| compound | space group | case | method | electron affinity χ [eV] |
|---|---|---|---|---|
| NiTi2O5 | Cmcm | (001)-oriented surface, 4.9-Å-thick slab | DFT-PBEsol | 3.90 |
| Cs2NbSeCl5 | I4mm | (100)-oriented surface, 14.6-Å-thick slab | DFT-HSE06 | 4.18 |